Calculated properties

the gas-phase protolysis Zn(C2H5)2 + (CH3)2NNH2 → Zn(CH3N(CH3)NH)(C2H5) + C2H6 | transition-state theory with Eckart tunneling on PBE0-D3(BJ)//ωB97X-D3(BJ) (remark: the same calculation in ωB97M-V missed its lab check on rates) | log10 of the high-pressure-limit rate constant (cm³ molecule⁻¹ s⁻¹) at 100 °C: -26.0 | log10 of the high-pressure-limit rate constant (cm³ molecule⁻¹ s⁻¹) at 200 °C: -23.9 | log10 of the high-pressure-limit rate constant (cm³ molecule⁻¹ s⁻¹) at 300 °C: -22.5 | log10 of the high-pressure-limit rate constant (cm³ molecule⁻¹ s⁻¹) at 400 °C: -21.5
amorphous SiO2 containing one OH for every six silicon atoms (simulated as Si36O75H6), one H2O molecule, passing through a ring of 7 Si and 7 O at one periodic cell's bottleneck, centred 1.8 Å from the nearest atom of the undisturbed structure, closest contact 1.76 Å between H of the gas and O of the glass | transition-state theory on r2SCAN+rVV10 (remark: not checked against measurements; the glass is a bond-switching model; a lower path may be missing; uncertain by an order of magnitude or more; a real film may be far more permeable) | log10 P at 200 °C for that cell (dilute-gas permeability P in mol/(m·s·Pa)): -22.3 | log10 P at 400 °C for that cell (dilute-gas permeability P in mol/(m·s·Pa)): -20.3
melt-quenched amorphous InGaZnO4 (quench rate 3 K/ps), O atom (neighbours Ga at 1.83 Å (which has 4 O), Ga at 1.93 Å (5 O), Zn at 2.04 Å (4 O)), defect-free, melt-quenched sample 4, broadened by 1 eV, energy scale aligned to the experimental peak of ZnO | r2SCAN with a full core hole (remark: such values missed their lab check; a learned potential made the glass) | O K-edge XANES onset energy at σ = 0.25 Mb: 532.24 eV | normalized first moment of the O K-edge XAS spectrum over 528–548 eV: 538.66 eV | oxygen K-edge absorption peak energy (1st of 4 peaks): 534.3 eV | hν at the 2nd of 4 O K-edge absorption maxima: 537.6 eV | E_peak (O K-edge absorption, peak 3 of 4): 539.1 eV | energy of the 4th of 4 peaks in the oxygen K-edge X-ray absorption spectrum: 545.5 eV
In-Ga-Zn oxide (amorphous, 10:1:1 metal atomic ratio), O atom (bonded to 3 In and 1 Ga; 3.48 Å from the defect) at an O vacancy holding one H (charge +1; as H on metal; the missing O was bonded to 4 In; nearest metals In at 2.2 Å, In at 2.2 Å, In at 2.5 Å, In at 3.1 Å and Zn at 3.4 Å) | HSE06 on r2SCAN geometries (remark: such values missed their lab check; a learned potential made the glass; the sign means little, as η is near 1) | ¹⁷O QCC (C_Q): 2.36 MHz
a regular Si-Si bond near the interface of SiO2 on Si(001), 0.2 Å into the amorphous SiO2 from interface 2, total charge 0, reaction: Si-Si + H2O → Si-OH + H-Si | DFT (r2SCAN) (remark: one path at one site in one model; the bonds that change differ from those named; an end point may not be fully relaxed; not checked against measurements) | activation energy of the forward reaction: 2.25 eV | energy of the transition state relative to the final state: 1.89 eV | energy of the final state relative to the initial state: 0.37 eV
hydroxylated alpha-phase Al2O3 (0001) with 15.3 × 10¹⁴ bridging OH groups per cm², Sn atom (in F3Sn; bonded to 3 F, and to 2 O of the surface) of reacted SnF4 (split into F3HOSn (with OH from the slab, on O) and F (on Al)), coverage 0.73 × 10¹⁴ cm⁻² | r2SCAN on r2SCAN+rVV10 geometries (remark: other products may be lower; less sure, as electrons probably drifted into a level that the hole pulls down) | Bader charge of Sn with the core hole (hole charge included): 2.94 e | ΔN_Bader of the adsorbate (core-hole state minus ground state, overestimates charge transfer): 0.44
gas-phase reaction Sn(OH)4 → Sn(OH)3 + OH | a collision-limit estimate on PBE0-D3(BJ) (remark: not checked against measurements) | upper limit of log10 k∞ (k∞ in s⁻¹) at 200 °C: -20.6 | upper limit of log10 k∞ (k∞ in s⁻¹) at 300 °C: -13.9 | upper limit of log10 k∞ (k∞ in s⁻¹) at 400 °C: -9.2
one Ir atom on suspended single-layer 1H-WSe2 containing one W vacancy | r2SCAN+rVV10 (remark: not checked against measurements; a trap on the path costs more to leave; from below, a trap on the path costs more to leave; leaving the opening costs more) | ΔE‡ for downward passage through the sheet, relative to the landing site on the upper face: 0.12 eV | penetration barrier from below, relative to the landing site: 0.12 eV
(101) surface of α-cristobalite SiO2 with a single-silanol density of 4.9 nm⁻², etch step (*O)2TiF2 + HF(g) + H2O(g) → (*O)TiF3 + *OH + H2O(g) (HF breaking the Ti-O back bond, with H2O as the proton's relay; once the site has reacted with 1 HF; Ti in place of the reacting Si atom; the site also has a dative bond to *OH), A_cell = 1.63 nm² | r2SCAN+rVV10 | ΔZPE‡ (relative to the adsorbed state): 0.02 eV | zero-point correction to the barrier measured from the separated reactants: 0.19 eV | vibrational zero-point term in the energy of co-adsorption of both unreacted molecules: 0.17 eV | ZPE(separated products) − ZPE(separated reactants): 0.10 eV
Σ3 (112) twin boundary in B20 CoSi | RPBE (remark: not checked against measurements) | grain-boundary energy, γGB: 1.031 J m⁻²
amorphous In-Ga-Zn oxide (In:Ga:Zn = 1:3:6), O atom (bonded to 1 Ga and 3 Zn; 3.78 Å from the defect) at interstitial H (charge -1; as H on metal; nearest metals Ga at 1.6 Å, Zn at 2.1 Å, In at 2.7 Å, Zn at 3.2 Å and Ga at 3.3 Å) | DFT (r2SCAN) (remark: such values missed their lab check; a learned potential made the glass; usually not the lowest form at this charge; includes a lasting rearrangement of the glass) | ¹⁷O QCC (C_Q): 3.51 MHz | electric field gradient asymmetry parameter: 0.29
gas-phase reaction ZrCp2(OtBu)2 → ZrCp2(OtBu) + OtBu | a collision-limit estimate on r2SCAN-D4//PBE0-D3(BJ) (remark: not checked against measurements) | upper limit of log10 k∞ (k∞ in s⁻¹) at 200 °C: -21.2 | upper limit of log10 k∞ (k∞ in s⁻¹) at 300 °C: -13.9 | upper limit of log10 k∞ (k∞ in s⁻¹) at 400 °C: -8.7
the gas-phase dissociation SnCl2(OtBu) → SnCl2 + OtBu | ωB97M-V//ωB97X-D3(BJ) (remark: not checked against measurements) | BDE at 0 K: 1.41 eV
Mg and Ta co-doped wurtzite GaN (25% and 12.5% of cation sites, respectively), no applied stress, one SQS realization with cell contents Ga30Mg12Ta6N48, uniformly poled (one domain) | DFT-PBEsol (remark: not checked against measurements) | piezoelectric modulus e33: 1.24 C/m2 | piezoelectric modulus e31: -0.42 C/m2 | piezoelectric modulus e15: -0.26 C/m2 | clamped-film piezoelectric coefficient e31,f: -0.92 C/m2
gaseous RuBr3⁺, triplet, cation of: ruthenium tribromide | ωB97M-V//ωB97X-D3(BJ) (remark: the singlet is spin-contaminated, so the true gap is probably about twice this; a ground state's spin is unsure) | S–T gap E_singlet − E_triplet (without ZPVE): 0.29 eV
Zr2Si (I4/mcm), off-center N_Si | DFT (r2SCAN) (remark: not checked against measurements) | defect formation energy relative to the lowest-energy N site at the Zr-rich limit where a native defect becomes spontaneous: 0.00 eV | defect formation energy relative to the lowest-energy N site at the Si-rich limit where a native defect becomes spontaneous: 3.75 eV | defect formation energy relative to the lowest-energy N site, with chemical potentials halfway between their extremes: 1.75 eV
monoclinic HfO2 (P21/c), interstitial Fe (Fe(i)), charge 0, spin 1, about C1 symmetry, nucleus: O with 1 Fe at 2.02 Å and 3 Hf at 2.11 to 2.17 Å, 2.02 Å from the atom with the most spin | r2SCAN on HSE06 geometries (remark: in a test radical the isotropic part was over 25% off the all-electron value) | ¹⁷O hyperfine coupling (Axx + Ayy + Azz)/3: -11.4 MHz | A_dip(¹⁷O) (A∥ = A_iso + 2A_dip): -3.46 MHz
SiH2Br* → SiHBr* + H* on the Si-terminated tetragonal WSi2(112) surface | r2SCAN+rVV10//rev-vdW-DF2 (remark: not checked against measurements; the surface itself rearranges) | ΔE of reaction with adsorbates at infinite separation: -0.54 eV
gaseous ZrF4(AsH3), name: (arsine)tetrafluorozirconium | ωB97M-V without VV10//ωB97X-D3(BJ) (remark: not checked against measurements) | mean electronic polarisability at zero frequency: 10.2 Å³
MoO2F2 adsorbed on Mo(321) | r2SCAN+rVV10//rev-vdW-DF2 (remark: the same calculation in rev-vdW-DF2 missed its lab check on binding energies; some starts fell apart, so it may be short-lived) | Gibbs free energy change on adsorption (harmonic) at 200 °C and 10 Pa: -4.45 eV | Gibbs free energy change on adsorption (harmonic) at 300 °C and 10 Pa: -4.16 eV | Gibbs free energy change on adsorption (harmonic) at 400 °C and 10 Pa: -3.87 eV
surface dissociation step CoCl2* + * → CoCl* + Cl* on Al/Co-terminated CoAl(110) | harmonic transition-state theory on r2SCAN+rVV10//rev-vdW-DF2 (remark: the same calculation in rev-vdW-DF2 missed its lab check on barriers; the energy of spin polarization is rev-vdW-DF2's; may be off by tenths of an eV, from the treatment of spin; may be too high, as its change with spin is borrowed; it probably has a faster way to split; no saddle was found on the path; the slab's lower magnetic state isn't used) | log10 of the forward rate coefficient in s⁻¹ at 200 °C: 11.3 | log10 of the forward rate coefficient in s⁻¹ at 300 °C: 11.8 | log10 of the forward rate coefficient in s⁻¹ at 400 °C: 12.2
anatase TiO2 with 3 Ti replaced by Ga plus 1 Ga interstitial per 12 f.u., lowest-energy configuration found, zero stress, space group P1 | r2SCAN+rVV10 (remark: not checked against measurements) | effective coordination number of Ga: 5.6 | maximum atomic displacement of O relative to its ideal position: 0.32 angstrom
Si (Fd-3m), pure shear stress on the (111) plane in the [-1-12] direction | RPBE (remark: past the first instability in r2SCAN) | τ_true(γ = 24.5%): 11.7 GPa | τ_true(γ = 26.2%): 11.4 GPa | τ_true(γ = 28%): 10.5 GPa
the reaction CH3C(C)CCH2* → CH3CC* + CH2C* on Ru/Si-terminated CsCl-type RuSi(110) | harmonic transition-state theory on r2SCAN+rVV10//rev-vdW-DF2 (remark: the same calculation in rev-vdW-DF2 missed its lab check on barriers) | log10 of the forward rate coefficient in s⁻¹ at 200 °C: 2.2 | log10 of the forward rate coefficient in s⁻¹ at 300 °C: 4.3 | log10 of the forward rate coefficient in s⁻¹ at 400 °C: 5.7 | log10 of the reverse rate coefficient in s⁻¹ per surface site at 300 °C, for unit coverages of the reacting species: 6.8
H2O adsorbed on hydroxylated monoclinic ZrO2(-111), with 2.3 terminal OH, 2.3 bridging OH and 2.3 H2O per nm², coverage 0.75 × 10¹⁴ cm⁻², molecular state | r2SCAN+rVV10 | energy cost of deforming the surface to its adsorbed geometry: 0.45 eV | adsorbate distortion energy: 0.06 eV | interaction energy of the strained adsorbate and surface in the distortion/interaction analysis: -1.57 eV | nonlocal vdW term of the adsorption energy: -0.14 eV | ΔZPE of adsorption: 0.11 eV | highest harmonic ν̃ of the adsorbate: 3739 cm^-1
B-substituted Si3Ge (P-4m2, 3.12% of Ge atoms replaced, dopant density 3.8×10²⁰ cm⁻³), ordered-alloy model without spin-orbit coupling, periodic arrangement of neutral dopant atoms, undoped bulk r2SCAN cell dimensions | DFT (r2SCAN) (remark: not checked against measurements) | doped-to-undoped band velocity ratio at the Fermi surface, corrected for supercell band folding: 0.99 | unfolded spectral weight at the Fermi wave vector kF: 99 % | proportion of the band's wavefunction weight on B sites at E = EF: 1.0 % | pre-doping band weight on the replaced atom at EF: 1.1 %
In-Ga-Zn oxide (amorphous, 3:1:2 metal atomic ratio), O atom (bonded to 3 In and 1 Ga; 3.35 Å from the defect) at an O vacancy (charge +2; the missing O was bonded to 3 In and 1 Zn; nearest metals In at 2.4 Å, In at 2.4 Å, In at 2.4 Å, Zn at 2.9 Å and In at 3.2 Å) | DFT (r2SCAN) (remark: not checked against measurements; a learned potential made the glass; without the cell's charged background, about 0.2 eV higher per unit of positive charge; with the core hole its sign may differ) | initial-state O 1s binding energy relative to the average for oxygen in the defect-free film: 0.56 eV | change in the atom's initial-state O 1s binding energy on introducing the defect: 0.10 eV
La10Si8O3 (P6/mmm), r2SCAN structure | LAK | Fermi velocity averaged over the Fermi surface: 2.94 ×10⁵ m/s
4H-SiC (P63mc), Cd on the Si site (CdSi), most stable geometry for each charge state | DFT (r2SCAN) (remark: not checked against measurements) | E(0/-) - E_VBM: 0.78 eV | pressure coefficient of the energy separation from the VBM up to the (0/-1) level: 3 meV/GPa | ∂(E_CBM − ε(0/-1))/∂P: -1 meV/GPa
sinoite (Si2N2O), Sn on the Si site (SnSi), charge 0, atom: O with 1 Si at 1.62 Å and 1 Sn at 1.92 Å, 1.9 Å from the defect | HSE06 ΔSCF on r2SCAN geometries (remark: such values missed their lab check) | O 1s BE shift vs. pristine crystal: -0.53 eV
O_i in a-In-Zn-O (In:Zn = 1:2), at a site where it rests at charge 0 as a peroxide ion, with O bonded to Zn at 2.05 Å, Zn at 2.05 Å, Zn at 2.09 Å, and O bonded to Zn at 2.04 Å, In at 2.19 Å | HSE06 (relaxed in HSE06) (remark: a learned potential made the glass; not checked against measurements, and a related check on crystals missed; the RPA puts such levels lower in energy; one site in one model) | E_CBM - E(0/2-): 0.65 eV
hexagonal GaN, interstitial Ge (Ge(i)), lowest-energy structure on the migration pathway | DFT (r2SCAN) (remark: a rival form or path lies close; not checked against measurements) | lowest of the three principal elastic dipole components, charge +2, Fermi level pinned to the VBM (positive = lattice dilation): 18.4 eV | intermediate principal value of the elastic dipole tensor (positive = expansive) for charge state +2, Fermi level at the VBM: 24.3 eV | maximum principal elastic dipole, charge +2, EF − E_VBM = 0 (positive for expansion): 34.8 eV